PbHgNa2 (F-43m) by r2SCAN+SOC (remark: The undoped crystal's own electrons and holes change the coefficient by 10 μV/K or more up to 10²⁰ per cm³ at 300 K, up to 10²¹ at 600 K and up to 10²¹ at 900 K, and the second set's often at heavier doping and lower temperature too. Those values, of which some even have their sign reversed, hang on the overlap, and on giving electrons and holes the same relaxation time. r2SCAN can close a real gap. HSE06 gives these bands no gap) → σ/τ (undoped, 300 K) 79 ×10¹⁸ per Ω m s, σ/τ (undoped, 600 K) 81 ×10¹⁸ per Ω m s, σ/τ (undoped, 900 K) 83 ×10¹⁸ per Ω m s
SrSnS3 (Pnma), holes by r2SCAN+SOC (remark: The undoped crystal's own electrons and holes change the coefficient by 10 μV/K or more up to 10¹⁸ per cm³ at 900 K, and the second set's often at heavier doping and lower temperature too. Those values hang on the gap, and on giving electrons and holes the same relaxation time. r2SCAN usually makes a gap too narrow. HSE06 gives these bands a gap of 1.61 eV) → thermopower at 900 K for a doping level of 1e+18 cm⁻³ 577 μV/K, thermopower at 900 K for a doping level of 1e+19 cm⁻³ 524 μV/K, thermopower at 900 K for a doping level of 1e+20 cm⁻³ 328 μV/K, thermopower at 900 K for a doping level of 1e+21 cm⁻³ 136 μV/K
CdAg2SiSe3S (Cm) by r2SCAN and r2SCAN+rVV10 → refractive index n for polarisation along θ = 70° from z, φ = 180° from x 2.573, n_b 2.630, refractive index n for polarisation along θ = 20° from z, φ = 0° from x 2.643
Na2BeB2O5 (C2/c) by r²SCAN → nearest-neighbour B–O distance 1.35 Å, nearest-neighbour Be–O distance 1.63 Å, nearest-neighbour Na–O distance 2.31 Å